compound, space group, theory, remark, ΔHf [eV atom⁻¹]
SrCaSiGeN2, Pm, LDA, doubtful: it includes the strain energy of another functional's geometry, -0.9